We ran r2SCAN on Sr3SnO4 (space group R3m, no. 160) and found that its magnetization M is 0.0 μB per atom.